[rev-vdW-DF2] B2* dissociation to 2 B* on Ir(211) (remark: this method missed its lab check; the saddle has no imaginary mode on a rigid slab; the barrier may be too low, as DFT didn't follow the whole path): activation energy (Ea) relative to the adsorbed reactant state = 0.24 eV
[r2SCAN+rVV10] Ir4 on S-deficient monolayer MoS2 (freestanding, one S vacancy per 16 top S sites), lowest-energy 3D or upright configuration: minimum Ir–Ir distance within the cluster = 2.42 Å, nearest-neighbor distance to a surface S atom = 2.27 Å, net atomic charge summed over the cluster, Bader method = 0.23 e, cluster net spin magnetic moment from Hirshfeld analysis = 0.0 μ_B, adhesion energy relative to the free cluster frozen in its supported geometry (positive = bound) = 10.14 eV
[r2SCAN meta-GGA] amorphous InGaZnO4 (cooled at 3 K/ps), O atom (bonded to 1 In, 1 Ga and 2 Zn; to 1 In, 1 Ga and 1 Zn without the defect; 2.59 Å from the defect) at interstitial H (charge -1; as H on metal; nearest metals Zn at 1.8 Å, In at 1.9 Å, Zn at 2.5 Å, In at 3.4 Å and Zn at 3.5 Å) (remark: not checked against measurements; a learned potential made the glass; usually not the lowest form at this charge; includes a lasting rearrangement of the glass; without the cell's charged background, about 0.2 eV higher per unit of positive charge; with the core hole its sign may differ): initial-state O 1s core-level shift (CLS) from the mean O binding energy in the defect-free film = -0.53 eV, ΔEB(O 1s, initial state) with respect to the same site in the defect-free cell = 0.12 eV
[ωB97M-V//ωB97X-D3(BJ)] gaseous NbF2, name: niobium difluoride: energy of the optimised cation relative to the vertically ionised molecule = -0.15 eV, ΔE for anion relaxation from the neutral equilibrium structure = -0.05 eV
[r2SCAN with HSE06 band edges] FeSi-type RuSi, Ti in an interstitial position, under the most favourable growth conditions for the dopant, Δμ_Ti = -1.73 eV relative to the elemental phase (remark: an unsure finite-size correction; a lower state may be missing; the guest may have taken a host atom's site; not checked against measurements): formation energy in the +2 charge state with the Fermi level at the valence band maximum = 5.23 eV, defect formation energy at mid-gap = 5.97 eV
[r2SCAN-D4/SMD//B3LYP-D4] aqueous cleavage of the Hf-O bond of Hf(OH)3-OAl(OH)2(H2O) (a cluster model of doped or mixed HfO2) by H2O2 (keeping its O-O bond), 3 additional explicit H₂O, etchant at 1 mol L⁻¹, path starting with binding of the new group at the metal center (remark: this method missed its lab check; includes the metal's uptake of water; the metal may hold too few waters; forms with a further bridge, which can be much lower, were left out): Gibbs free energy of the third intermediate (bond intact, new non-water ligand on the metal) relative to the separated reactants at 25 °C = -100.4 kJ mol⁻¹, Gibbs free energy of the fourth transition state (Hf-O bond cleavage) relative to the separated reactants at 25 °C = -54.8 kJ mol⁻¹, Gibbs free energy change from the separated reactants to the product complex at 25 °C = -63.5 kJ mol⁻¹
[HSE06 hybrid DFT] fluorine incorporated in place of oxygen in an amorphous oxide of In, Ga and Zn in the atomic ratio 2:2:1, on a host O site, original nearest neighbours Ga (1.83 Å), Ga (1.99 Å) and In (2.14 Å) (remark: a learned potential made the glass; not checked against measurements; one site in one model): trap depth Ec − Et (-/+) = -0.84 eV
[r2SCAN ΔSCF on r2SCAN+rVV10 geometries] bare Ru(0001) slab, W atom (in F4W; bonded to 4 F, and to Ru of the surface) of the adsorbed product of the step WF5* → WF4* + F* (earlier: WF6 dissociates at its bond to F), adsorbed at an areal density of 0.99/nm² (remark: its lab check passed, but had no case like this; its calibration, in a metal, may not carry over; the product may have lower forms; less sure for a transition metal in a compound): W 4f7/2 BE (vs. EF, one-point calibration to experiment) = 33.71 eV